DFT results

rev-vdW-DF2 run on TiBr4 adsorbed on Si-terminated C49-TiSi2(021) (axes a < c < b) (remark: some starts fell apart, so it may be short-lived) finished: longest titanium-bromine bond length in the adsorbate = 2.36 angstrom